Computed values

Compound	Space group	Method	Result
NiSnP2O8	#11	r2SCAN+U	shortest P–O bond length 1.49 Å; shortest Ni–O bond length 1.97 Å; shortest Sn–O bond length 1.99 Å
SrSi(AsO4)2	C2/m	r2SCAN	shortest As–O bond length 1.65 Å; shortest Si–O bond length 1.73 Å; shortest Sr–O bond length 2.58 Å
Ce2SeF4	#166	r2SCAN+U	shortest Ce–F bond length 2.39 Å; shortest Ce–Se bond length 3.18 Å
V2Pd3S8	#164	r2SCAN+rVV10	shortest V–S bond length 2.04 Å; shortest Pd–S bond length 2.37 Å
orthorhombic CrErO3	-	r2SCAN+U	shortest Cr–O bond length 1.98 Å; shortest Er–O bond length 2.20 Å
Au2MgO4	#88	r2SCAN	shortest Au–O bond length 2.01 Å; shortest Mg–O bond length 2.13 Å
CaNa2P4O12	#125	r2SCAN	shortest P–O bond length 1.48 Å; shortest Na–O bond length 2.29 Å; shortest Ca–O bond length 2.46 Å
BaC2S2O6F6	#15	r2SCAN+rVV10	shortest C–F bond length 1.33 Å; shortest S–O bond length 1.44 Å; shortest Ba–O bond length 2.75 Å
zircon-type YbPO4	-	r2SCAN	shortest P–O bond length 1.54 Å; shortest Yb–O bond length 2.27 Å
NdNbO4	C2/c	r2SCAN	shortest Nb–O bond length 1.85 Å; shortest Nd–O bond length 2.42 Å
TiF	#166	r2SCAN+rVV10	shortest Ti–F bond length 2.09 Å
Na3VO4·3H2O	#146	r2SCAN	shortest O–H bond length 0.99 Å; shortest V–O bond length 1.70 Å; shortest Na–O bond length 2.29 Å
Zn3O9S2	#11	r2SCAN	shortest S–O bond length 1.46 Å; shortest Zn–O bond length 1.91 Å
SnPdF6	#148	r2SCAN	shortest Sn–F bond length 1.98 Å; shortest Pd–F bond length 2.17 Å
ordered Zr0.5Ti0.5N	#166	r2SCAN	shortest Ti–N bond length 2.16 Å; shortest Zr–N bond length 2.26 Å
Y3ONS2	#12	r2SCAN	shortest Y–N bond length 2.15 Å; shortest Y–O bond length 2.24 Å; shortest Y–S bond length 2.74 Å